According to r²SCAN, the SiGe/a-SiO1.45N0.36 interface (remark: a learned potential made the glass; this method failed its lab check) has a density of the insulating layer of 2.407 g/cm3 and a high-frequency dielectric constant of the insulator of 2.474.
At the r2SCAN+rVV10 with HSE06 band edges level, TiAl(101) on an olivine-structured BeAl2O4(100) substrate shows a Φ_Bn of 4.54 eV.